Relaxed structures from a DFT study of Fe on Ga's site at the Ga core of the Lomer edge dislocation in GaAs (F-43m)

They can include metastable forms and reference structures, such as a clean host or a free molecule. Learned potentials proposed many of the starting structures, and made any amorphous part.

The defect in the dipole's cell (As280FeGa279, net moment 5 μB), relaxed in r2SCAN:
560
Lattice="19.9079 -20.1493 -2.0116 19.9108 20.1493 1.9971 0 0 16.0337" pbc="T T T"
Ga 19.95 -18.004 -0.007
As 22.044 -16.566 -0.008
As 18.073 -16.512 -0.008
Ga 24.43 -12.283 -0.009
Ga 20.439 -12.25 -0.008
Ga 16.544 -12.141 -0.006
Ga 12.63 -11.978 -0.005
As 26.508 -10.881 -0.01
As 18.531 -10.754 -0.006
As 22.452 -10.812 -0.009
As 10.615 -10.673 -0.004
As 14.637 -10.678 -0.006
Ga 8.633 -6.675 -0.003
Ga 12.598 -6.674 -0.005
Ga 16.497 -6.564 -0.006
Ga 20.367 -6.476 -0.008
Ga 24.377 -6.468 -0.009
Ga 28.468 -6.378 -0.011
Ga 32.583 -6.378 -0.012
As 10.615 -5.362 -0.004
As 6.727 -5.224 -0.003
As 14.503 -5.224 -0.005
As 18.354 -5.037 -0.007
As 22.317 -5.027 -0.008
As 26.356 -4.975 -0.01
As 34.694 -4.975 -0.012
As 30.525 -4.855 -0.011
Ga 9.398 -1.237 -0.004
Ga 11.833 -1.237 -0.004
Ga 5.553 -0.822 -0.002
Ga 15.677 -0.822 -0.006
Ga 1.541 -0.742 -0.001
Ga 19.69 -0.742 -0.008
Ga 23.727 -0.699 -0.009
Ga 37.324 -0.698 -0.014
Ga 27.818 -0.621 -0.01
Ga 33.233 -0.621 -0.012
As 19.554 -19.404 1.997
Ga 18.291 -15.096 1.997
Ga 22.257 -15.142 1.996
As 20.328 -13.673 1.996
As 24.346 -13.738 1.995
As 16.476 -13.519 1.998
Ga 18.529 -9.36 1.998
Ga 22.453 -9.367 1.996
Ga 26.5 -9.393 1.995
Ga 10.615 -9.331 2
Ga 14.626 -9.332 1.998
As 8.606 -8.016 2.001
As 12.624 -8.016 1.999
As 16.577 -7.933 1.998
As 20.47 -7.899 1.996
As 24.463 -7.929 1.995
As 28.512 -7.876 1.993
Ga 10.615 -4.029 2
Ga 6.845 -3.863 2.001
Ga 14.386 -3.863 1.999
Ga 18.16 -3.625 1.997
Ga 22.129 -3.596 1.996
Ga 26.22 -3.52 1.994
Ga 34.831 -3.52 1.992
Ga 30.526 -3.361 1.993
As 8.791 -2.512 1.999
As 12.439 -2.513 2
As 5.121 -2.214 2.002
As 16.11 -2.213 1.998
As 20.048 -2.148 1.997
As 24.058 -2.118 1.995
As 36.992 -2.118 1.991
As 28.223 -2.023 1.994
As 32.828 -2.023 1.992
Ga 8.188 1.91 2.001
Ga 13.044 1.909 1.998
Ga 4.055 2.099 2.003
Ga 17.177 2.099 1.996
Ga 21.191 2.145 1.996
Ga 25.128 2.205 1.996
Ga 35.923 2.206 1.99
Ga 28.792 2.682 1.994
Ga 32.259 2.681 1.992
As 10.615 3.11 1.963
As 6.243 3.467 2
As 14.989 3.467 1.997
As 19.097 3.584 1.997
As 23.067 3.636 1.996
As 26.769 3.932 1.994
As 34.281 3.932 1.992
As 30.525 4.278 1.993
Ga 8.594 7.718 1.995
Ga 12.639 7.718 1.993
Ga 16.712 7.866 1.998
Ga 20.703 7.899 1.997
Ga 24.597 8.008 1.995
Ga 28.511 8.171 1.994
As 10.617 9.24 1.998
As 14.633 9.268 1.999
As 18.69 9.337 1.998
As 22.61 9.396 1.995
As 26.503 9.471 1.995
Ga 24.645 13.586 1.995
Ga 16.766 13.681 1.999
Ga 20.775 13.673 1.997
As 18.824 15.122 1.998
As 22.787 15.112 1.996
Ga 19.95 -18.003 4.001
As 22.043 -16.565 4
As 18.073 -16.512 4.001
Ga 24.431 -12.284 3.999
Ga 20.439 -12.25 4.001
Ga 16.544 -12.141 4.002
Ga 12.63 -11.978 4.003
As 26.511 -10.885 3.998
As 18.531 -10.754 4.002
As 22.453 -10.813 3.999
As 10.615 -10.673 4.004
As 14.637 -10.678 4.003
Ga 8.633 -6.675 4.005
Ga 12.598 -6.674 4.003
Ga 16.497 -6.564 4.003
Ga 20.367 -6.476 4.001
Ga 24.377 -6.469 3.999
Ga 28.468 -6.379 3.997
Ga 32.582 -6.379 3.997
As 10.615 -5.361 4.004
As 6.727 -5.224 4.005
As 14.503 -5.224 4.003
As 18.355 -5.037 4.001
As 22.317 -5.027 4
As 26.356 -4.976 3.998
As 34.694 -4.976 3.996
As 30.525 -4.855 3.997
Ga 9.399 -1.238 4.003
Ga 11.833 -1.238 4.004
Ga 5.553 -0.823 4.007
Ga 15.678 -0.822 4.002
Ga 1.541 -0.742 4.008
Ga 19.69 -0.742 4.001
Ga 23.727 -0.699 4
Ga 37.324 -0.698 3.995
Ga 27.818 -0.621 3.998
Ga 33.233 -0.621 3.996
As 7.75 0.528 4.006
As 13.481 0.528 4.003
As 3.677 0.695 4.008
As 17.554 0.696 4
As 21.585 0.745 4
As 25.622 0.817 4
As 35.43 0.818 3.994
As 29.281 1.344 3.998
As 31.769 1.343 3.997
Ga 10.616 4.63 3.987
Ga 6.402 4.91 4.004
Ga 14.83 4.909 4.001
Ga 18.884 5.008 4.001
Ga 22.85 5.053 4.001
Ga 26.679 5.306 3.998
Ga 34.372 5.306 3.996
Ga 30.526 5.578 3.997
As 8.581 6.214 4.001
As 12.651 6.213 3.999
As 16.794 6.411 4.002
As 20.813 6.476 4.001
As 24.665 6.63 3.999
As 28.516 6.837 3.998
As 32.535 6.837 3.996
Ga 10.617 10.745 4.003
Ga 14.642 10.756 4.004
Ga 18.688 10.782 4.003
Ga 22.612 10.789 4
Ga 26.515 10.816 3.999
As 16.679 12.22 4.003
As 20.671 12.25 4.001
As 24.564 12.217 3.999
As 12.63 12.273 4.004
Ga 22.982 16.524 4.001
Ga 19.013 16.554 4.002
As 21.094 18.001 4.001
As 19.554 -19.404 6.005
Ga 18.291 -15.096 6.005
Ga 22.257 -15.142 6.004
As 20.328 -13.673 6.005
As 24.346 -13.738 6.003
As 16.476 -13.519 6.007
Ga 18.53 -9.36 6.006
Ga 22.454 -9.367 6.004
Ga 26.5 -9.395 6.003
Ga 10.615 -9.331 6.008
Ga 14.626 -9.332 6.007
As 8.606 -8.016 6.009
As 12.623 -8.016 6.008
As 16.578 -7.933 6.007
As 20.47 -7.9 6.005
As 24.464 -7.929 6.003
As 28.511 -7.876 6.002
Ga 10.615 -4.029 6.008
Ga 6.845 -3.863 6.009
Ga 14.386 -3.863 6.008
Ga 18.16 -3.625 6.006
Ga 22.13 -3.596 6.004
Ga 26.221 -3.52 6.002
Ga 34.831 -3.52 6
Ga 30.526 -3.361 6.001
As 8.791 -2.511 6.008
As 12.44 -2.512 6.008
As 5.121 -2.214 6.011
As 16.11 -2.214 6.007
As 20.048 -2.148 6.005
As 24.058 -2.118 6.004
As 36.992 -2.118 5.999
As 28.223 -2.023 6.002
As 32.828 -2.024 6
Ga 8.182 1.91 6.009
Ga 13.05 1.91 6.006
Ga 4.054 2.098 6.012
Ga 17.178 2.098 6.005
Ga 21.191 2.146 6.004
Ga 25.129 2.205 6.004
Ga 35.923 2.206 5.999
Ga 28.792 2.682 6.002
Ga 32.259 2.681 6.001
As 10.615 3.107 6.004
As 6.24 3.468 6.01
As 14.992 3.467 6.006
As 19.097 3.584 6.006
As 23.068 3.636 6.005
As 26.769 3.932 6.002
As 34.281 3.932 6
As 30.525 4.278 6.001
Ga 8.6 7.717 6.007
Ga 12.633 7.717 6.006
Ga 16.71 7.864 6.006
Ga 20.703 7.899 6.005
Ga 24.596 8.007 6.003
Ga 28.511 8.171 6.002
As 10.616 9.242 6.008
As 14.63 9.264 6.007
As 18.688 9.336 6.007
As 22.61 9.395 6.004
As 26.503 9.471 6.003
Ga 24.645 13.586 6.003
Ga 16.765 13.68 6.007
Ga 20.775 13.673 6.006
As 18.824 15.122 6.006
As 22.787 15.112 6.005
Ga 19.95 -18.003 8.01
As 22.043 -16.565 8.009
As 18.073 -16.512 8.009
Ga 24.431 -12.284 8.008
Ga 20.439 -12.25 8.009
Ga 16.544 -12.142 8.011
Ga 12.63 -11.978 8.012
As 26.511 -10.885 8.007
As 18.531 -10.754 8.01
As 22.453 -10.813 8.008
As 10.615 -10.673 8.013
As 14.637 -10.678 8.011
Ga 8.633 -6.674 8.014
Ga 12.597 -6.674 8.012
Ga 16.497 -6.564 8.011
Ga 20.367 -6.476 8.009
Ga 24.377 -6.469 8.007
Ga 28.468 -6.379 8.006
Ga 32.582 -6.379 8.005
As 10.615 -5.361 8.013
As 6.727 -5.224 8.014
As 14.503 -5.224 8.012
As 18.355 -5.038 8.01
As 22.318 -5.027 8.008
As 26.356 -4.976 8.007
As 34.694 -4.976 8.005
As 30.525 -4.855 8.006
Ga 9.398 -1.237 8.012
Ga 11.833 -1.238 8.013
Ga 5.553 -0.822 8.015
Ga 15.678 -0.821 8.01
Ga 1.541 -0.742 8.016
Ga 19.691 -0.742 8.009
Ga 23.727 -0.699 8.008
Ga 37.324 -0.698 8.003
Ga 27.818 -0.621 8.007
Ga 33.233 -0.621 8.005
As 7.75 0.53 8.014
As 13.48 0.53 8.011
As 3.677 0.695 8.016
As 17.554 0.695 8.009
As 21.585 0.745 8.009
As 25.622 0.817 8.008
As 35.429 0.818 8.003
As 29.281 1.344 8.006
As 31.769 1.343 8.005
Ga 10.616 4.637 8.013
Ga 6.402 4.909 8.015
Ga 14.831 4.909 8.011
Ga 18.884 5.007 8.01
Ga 22.85 5.053 8.009
Ga 26.679 5.306 8.007
Ga 34.372 5.306 8.004
Ga 30.526 5.578 8.006
As 8.58 6.214 8.014
As 12.652 6.213 8.012
As 16.794 6.411 8.011
As 20.813 6.476 8.009
As 24.665 6.63 8.007
As 28.516 6.837 8.006
As 32.535 6.837 8.005
Ga 10.617 10.746 8.013
Ga 14.642 10.754 8.012
Ga 18.688 10.781 8.011
Ga 22.612 10.789 8.008
Ga 26.515 10.816 8.007
As 16.678 12.219 8.011
As 20.671 12.249 8.009
As 24.564 12.217 8.007
As 12.63 12.273 8.013
Ga 22.982 16.524 8.009
Ga 19.013 16.553 8.01
As 21.094 18.001 8.009
As 19.554 -19.404 10.014
Ga 18.291 -15.096 10.014
Ga 22.257 -15.142 10.013
As 20.328 -13.673 10.013
As 24.346 -13.738 10.012
As 16.476 -13.519 10.015
Ga 18.529 -9.36 10.014
Ga 22.453 -9.367 10.012
Ga 26.5 -9.393 10.01
Ga 10.615 -9.331 10.017
Ga 14.626 -9.332 10.015
As 8.606 -8.016 10.018
As 12.623 -8.016 10.016
As 16.577 -7.933 10.015
As 20.47 -7.9 10.013
As 24.463 -7.929 10.011
As 28.512 -7.876 10.011
Ga 10.615 -4.029 10.017
Ga 6.845 -3.863 10.018
Ga 14.386 -3.863 10.016
Ga 18.16 -3.625 10.014
Ga 22.129 -3.596 10.012
Ga 26.22 -3.52 10.011
Ga 34.831 -3.52 10.009
Ga 30.526 -3.361 10.01
As 8.791 -2.511 10.017
As 12.44 -2.512 10.017
As 5.12 -2.214 10.019
As 16.11 -2.214 10.014
As 20.048 -2.148 10.013
As 24.058 -2.118 10.012
As 36.992 -2.118 10.007
As 28.223 -2.023 10.011
As 32.828 -2.023 10.009
Ga 8.182 1.91 10.02
Ga 13.05 1.91 10.017
Ga 4.054 2.098 10.021
Ga 17.179 2.098 10.014
Ga 21.191 2.146 10.013
Ga 25.128 2.205 10.012
Ga 35.923 2.206 10.007
Ga 28.792 2.682 10.01
Ga 32.259 2.681 10.009
As 10.616 3.106 10.022
As 6.24 3.468 10.02
As 14.992 3.467 10.016
As 19.097 3.584 10.014
As 23.068 3.636 10.013
As 26.769 3.932 10.011
As 34.281 3.932 10.009
As 30.525 4.278 10.01
Ga 8.6 7.717 10.02
Ga 12.633 7.717 10.018
Ga 16.71 7.864 10.016
Ga 20.703 7.899 10.014
Ga 24.596 8.007 10.012
Ga 28.511 8.171 10.011
As 10.617 9.242 10.018
As 14.63 9.264 10.016
As 18.688 9.336 10.015
As 22.61 9.395 10.012
As 26.503 9.47 10.011
Ga 24.644 13.585 10.012
Ga 16.765 13.68 10.016
Ga 20.774 13.673 10.014
As 18.824 15.122 10.014
As 22.786 15.111 10.013
Ga 19.95 -18.004 12.018
As 22.044 -16.566 12.017
As 18.073 -16.512 12.018
Ga 24.43 -12.284 12.016
Ga 20.439 -12.25 12.017
Ga 16.544 -12.142 12.019
Ga 12.63 -11.978 12.02
As 26.508 -10.882 12.015
As 18.531 -10.754 12.019
As 22.452 -10.812 12.016
As 10.615 -10.673 12.021
As 14.637 -10.678 12.019
Ga 8.633 -6.675 12.022
Ga 12.597 -6.674 12.02
Ga 16.497 -6.564 12.019
Ga 20.367 -6.476 12.017
Ga 24.377 -6.468 12.015
Ga 28.468 -6.378 12.015
Ga 32.583 -6.379 12.014
As 10.615 -5.361 12.021
As 6.727 -5.224 12.022
As 14.503 -5.224 12.02
As 18.354 -5.037 12.018
As 22.317 -5.027 12.016
As 26.356 -4.975 12.015
As 34.694 -4.975 12.013
As 30.525 -4.855 12.014
Ga 9.398 -1.238 12.021
Ga 11.832 -1.238 12.021
Ga 5.552 -0.822 12.024
Ga 15.678 -0.822 12.019
Ga 1.541 -0.742 12.025
Ga 19.691 -0.742 12.018
Ga 23.727 -0.699 12.016
Ga 37.324 -0.698 12.011
Ga 27.818 -0.621 12.015
Ga 33.233 -0.621 12.013
As 7.749 0.528 12.023
As 13.481 0.528 12.02
As 3.677 0.695 12.025
As 17.553 0.695 12.018
As 21.585 0.745 12.017
As 25.622 0.817 12.017
As 35.429 0.818 12.011
As 29.281 1.344 12.015
As 31.769 1.343 12.013
Ga 10.616 4.631 12.038
Ga 6.403 4.909 12.025
Ga 14.83 4.909 12.021
Ga 18.884 5.008 12.018
Ga 22.85 5.053 12.017
Ga 26.679 5.306 12.015
Ga 34.372 5.306 12.013
Ga 30.526 5.578 12.014
As 8.581 6.213 12.026
As 12.652 6.213 12.025
As 16.794 6.411 12.02
As 20.813 6.476 12.018
As 24.665 6.63 12.016
As 28.516 6.837 12.015
As 32.535 6.837 12.013
Ga 10.617 10.745 12.024
Ga 14.642 10.755 12.02
Ga 18.688 10.782 12.019
Ga 22.612 10.789 12.017
Ga 26.515 10.816 12.016
As 16.678 12.22 12.02
As 20.671 12.25 12.018
As 24.564 12.217 12.016
As 12.63 12.273 12.021
Ga 22.982 16.524 12.017
Ga 19.013 16.554 12.019
As 21.094 18.001 12.018
As 19.554 -19.404 14.022
Ga 18.29 -15.096 14.022
Ga 22.256 -15.142 14.021
As 20.327 -13.673 14.021
As 24.343 -13.737 14.02
As 16.475 -13.519 14.023
Ga 18.529 -9.36 14.023
Ga 22.453 -9.367 14.02
Ga 26.498 -9.392 14.019
Ga 10.615 -9.331 14.025
Ga 14.626 -9.332 14.023
As 8.606 -8.016 14.026
As 12.624 -8.016 14.024
As 16.577 -7.933 14.023
As 20.47 -7.899 14.022
As 24.462 -7.928 14.02
As 28.511 -7.875 14.019
Ga 10.615 -4.029 14.025
Ga 6.845 -3.863 14.026
Ga 14.386 -3.863 14.024
Ga 18.16 -3.625 14.022
Ga 22.129 -3.596 14.021
Ga 26.22 -3.52 14.019
Ga 34.831 -3.52 14.017
Ga 30.526 -3.361 14.018
As 8.791 -2.512 14.025
As 12.439 -2.513 14.026
As 5.12 -2.214 14.028
As 16.11 -2.214 14.023
As 20.048 -2.148 14.022
As 24.058 -2.118 14.021
As 36.992 -2.118 14.016
As 28.223 -2.023 14.019
As 32.828 -2.024 14.017
Ga 8.188 1.91 14.027
Ga 13.043 1.91 14.025
Ga 4.055 2.099 14.029
Ga 17.177 2.099 14.022
Ga 21.191 2.145 14.021
Ga 25.128 2.205 14.021
Ga 35.923 2.206 14.015
Ga 28.792 2.682 14.019
Ga 32.259 2.681 14.018
As 6.243 3.467 14.029
As 14.989 3.467 14.025
As 19.096 3.584 14.022
As 23.067 3.636 14.022
As 26.769 3.932 14.019
As 34.281 3.932 14.017
As 30.525 4.278 14.018
Ga 8.594 7.718 14.033
Ga 12.639 7.717 14.031
Ga 16.712 7.865 14.024
Ga 20.703 7.899 14.022
Ga 24.597 8.007 14.02
Ga 28.511 8.171 14.019
As 10.617 9.24 14.028
As 14.633 9.267 14.025
As 18.689 9.337 14.023
As 22.61 9.396 14.021
As 26.503 9.471 14.02
Ga 24.645 13.586 14.02
Ga 16.766 13.681 14.024
Ga 20.774 13.673 14.022
As 18.824 15.122 14.023
As 22.787 15.112 14.021
As 10.616 3.111 14.063
As 7.749 0.53 16.031
As 13.481 0.53 16.028
As 3.678 0.695 16.033
As 17.553 0.696 16.026
As 21.585 0.745 16.025
As 25.622 0.817 16.025
As 35.43 0.818 16.02
As 29.281 1.344 16.023
As 31.769 1.343 16.022
Fe 10.615 4.664 16.03
Ga 6.402 4.915 16.031
Ga 14.83 4.915 16.028
Ga 18.885 5.007 16.027
Ga 22.851 5.053 16.026
Ga 26.679 5.306 16.024
Ga 34.372 5.306 16.021
Ga 30.526 5.578 16.022
As 8.594 6.202 16.031
As 12.639 6.202 16.029
As 16.798 6.413 16.028
As 20.814 6.476 16.026
As 24.665 6.63 16.024
As 28.516 6.837 16.023
As 32.535 6.837 16.021
Ga 10.617 10.746 16.03
Ga 14.644 10.757 16.029
Ga 18.689 10.782 16.028
Ga 22.612 10.789 16.025
Ga 26.515 10.816 16.024
As 16.679 12.221 16.028
As 20.671 12.25 16.026
As 24.564 12.217 16.024
As 12.63 12.274 16.029
Ga 22.982 16.524 16.026
Ga 19.013 16.554 16.027
As 21.094 18.001 16.026
